Calculated properties

| formula | system | method | remark | ⁶⁷Zn NMR quadrupolar coupling parameter C_Q [MHz] |
|---|---|---|---|---|
| indium zinc oxide (amorphous, 1 In per 5 Zn) | Zn atom (bonded to 4 O; 3.94 Å from the defect) at an O vacancy holding one H (charge +1; as H on metal; the missing O was bonded to 4 Zn; nearest metals Zn at 1.9 Å, Zn at 2.0 Å, Zn at 2.2 Å, Zn at 2.3 Å and Zn at 2.7 Å) | HSE06 on r²SCAN geometries | such values missed their lab check; a learned potential made the glass | 20.8 |